Ga4YInAl4N10 (#6) was studied in r²SCAN (remark: doubtful: it includes the strain energy of another functional's geometry), where its mixing enthalpy with respect to R3m Ga2InAl2N5 and R3m Ga2YAl2N5 equals -16.52 meV per atom.